| formula | space group | system | theory | remark | result |
|---|---|---|---|---|---|
| NaZn2InTe4 | I-42m | - | r2SCAN | - | V/N 33.0 Å³ per atom |
| Cd(OH)Cl | P63mc | - | HSE06+D3 | with a line 82% as strong at 3782 cm⁻¹ | HSE06 frequency of the most intense IR mode 739 cm⁻¹ |
| Ba2GeSe | Cmcm | - | r2SCAN | without scattering by electrons; metallic, and in good metals electrons carry most of the heat; the lattice part leaves out scattering by electrons, so may be too high | phononic thermal conductivity κph parallel to the crystallographic a axis at 300 K from the BTE at the r2SCAN level 3.88 W/m-K; lattice thermal cond. κ_latt ∥ b (T = 300 K, r2SCAN, Boltzmann eq.) 1.29 W/m-K; phonon thermal conductivity along the c axis at 300 K from r2SCAN Boltzmann transport calculations 3.95 W/m-K; isotope-pure κph at T = 300 K, averaged over directions (BTE, r2SCAN) 3.08 W/m-K; r2SCAN-BTE phonon thermal conductivity at 300 K, maximised over all directions 3.95 W/m-K |
| Mn2V3O8 | P6_3mc | temperature: 300 | Boltzmann equation in r2SCAN+rVV10 | without scattering by spins | direction-averaged lattice thermal conductivity κL at 300 K from dispersion-corrected r2SCAN 5.6 W/m-K; lattice contribution to the thermal conductivity along the least conducting axis at 300 K, calculated by solving the BTE with the r²SCAN functional 4.93 W/m-K; ratio of κL in the most conductive direction to that in the least conductive at 300 K (Boltzmann transport, r²SCAN) 1.21 |
| Ac3Zn8 | Immm | - | r2SCAN | the magnetic order is undecided | net magnetic moment μ 0.13 μB/atom |
| In4Bi3As | P-43m | - | r2SCAN+rVV10 | - | mass per unit volume 6.85 g/cm³; atomization energy per atom 2.75 eV atom⁻¹; Fermi-level density of states 0.02 per eV per atom |
| Pt2AuPb4 | R-3m | (10-11) surface | r2SCAN | - | work function 3.91 eV |
| MgZn3Te4 | I-42m | temperature: 900, bands: hse06, doping: 19 | Boltzmann transport at a constant relaxation time (r2SCAN's bands fitted to HSE06's, with spin-orbit coupling) | - | Seebeck coefficient at 900 K and a hole concentration of 10¹⁹ cm⁻³ in the constant relaxation time approximation 432 μV K⁻¹; conductivity mass of holes (p = 10¹⁹ cm⁻³, T = 900 K) 0.64 m₀; Fermi surface complexity factor at a hole concentration of 10¹⁹ cm⁻³ and 900 K 1.8; p-type power factor maximised over carrier concentration at 900 K for a 10 fs scattering time 33.5 μW/(cm K²); peak thermoelectric power factor (PF) for holes along the most favourable axis at 900 K with a constant relaxation time of 10 fs 33.5 μW/(cm K²); ratio of the maximum p-type power factor along the best axis to the worst-axis power factor at the same carrier concentration and 900 K 1.0 |
| Zr8C5 | R-3m | no spin | r2SCAN | - | V/N 16.1 Å³ per atom |
| Zr6CuBi2 | P-62m | - | r2SCAN+rVV10 | - | V/N 22.2 Å³ per atom |
| (311)-oriented Y4PtZn surface | F-43m | - | r2SCAN | - | surface energy 1.16 J/m2 |
| ordered Cd0.8Zn0.2S | R3m | - | r2SCAN+rVV10 | - | E_f -0.80 eV atom⁻¹ |
| K2Cu3Ge4SiO14 | P-1 | - | r2SCAN+U | - | E_f -1.81 eV atom⁻¹ |
| (20-1)-oriented Mn2CrO4 surface | C2/c | - | r2SCAN | - | surface energy 1.38 J/m2 |
| Sr2Ca3Bi4 | P2_1/c | - | Meep, on r2SCAN with the gap of HSE06 | - | 193 nm extinction ratio as a wire-grid polarizer 12.4 dB; wire-grid polarizer transmittance at 193 nm 26 % |
| Hf2ZrN2 | R-3m | - | r2SCAN | - | incompressibility 217 GPa |